| Crystal | Symmetry | System | Functional | Remark | Work function [eV] |
|---|---|---|---|---|---|
| N1 Pt1 Sc1 Ti2 | I4/mcm | (100) face, 5.7 Å film | r2SCAN+SOC | - | 2.98 |
| Bi1 Te1 U1 | P4/nmm | (100) face, 8.7 Å film | HSE06 | - | 4.17 |
| Pt1 Ta1 | P4/mmm | (101) face, 4.6 Å film | r2SCAN+SOC | - | 4.75 |
| Pd2Au2Ag3 | C2/m | (001) surface, 12.5 Å film | PBEsol | - | 4.54 |
| Ca4S3 | R-3m | (10-11) surface, 6.8 Å film | PBEsol | - | 3.61 |
| TaPtSe3Te | Cm | sheet, 4 layers | MS0 | doubtful | 4.30 |
| Al1 Sb2 Ti5 | I4/mcm | (101) face, 4.6 Å film | HISS | - | 4.06 |
| Pd1 Ta1 Zn2 | P4/mmm | (110) face, 10.1 Å film | PBEsol | - | 4.57 |